Computed values

We ran rev-vdW-DF2//r2SCAN+rVV10 on tricarbonyl(trimethylenemethane)ruthenium adsorbed on a full inhibitor layer of butanoic acid (bound by nPrCOOH + OH* → C4H7O2* + H2O; 3.4 per nm²), less one molecule per cell, on a-SiO2 (4.1 OH/nm²) (1.45 nm² cell) (remark: not checked against measurements; one patch of a glass that a learned potential made; the slab has a lower form) and found that its adsorption energy for molecular (undissociated) adsorption, negative if favourable is -0.54 eV. We ran rev-vdW-DF2//r2SCAN+rVV10 on (cyclopentadienyl)tris(dimethylamido)hafnium adsorbed on a full inhibitor layer of bis(dimethylamino)dimethylsilane (bound by SiMe2(NMe2)2 → SiC6H17N2* + ½ H2; 1.9 per nm²) on bare Ru(0001) surface (1.57 nm² cell) (remark: not checked against measurements) and found that its adsorption energy for molecular (undissociated) adsorption, negative if favourable is -0.66 eV. When benzoic acid adsorbed on bare Cu(111) surface (0.88 nm² cell) is calculated with RPBE//r2SCAN+rVV10 (remark: not checked against measurements), the adsorption energy for molecular (undissociated) adsorption, negative if favourable is 0.73 eV. When (cyclopentadienyl)tris(dimethylamido)hafnium adsorbed on a full inhibitor layer of 1,2,4-triazole (bound by triazole + NH2* → C2H2N3* + NH3; 3.4 per nm²), less one molecule per cell, on amorphous Si3N4, surface groups: 4.3 NH2/nm² + 4.3 NH/nm² (1.16 nm² cell) is calculated with rev-vdW-DF2//r2SCAN+rVV10 (remark: not checked against measurements; one patch of a glass that a learned potential made; the slab has a lower form), the adsorption energy for molecular (undissociated) adsorption, negative if favourable is -1.07 eV.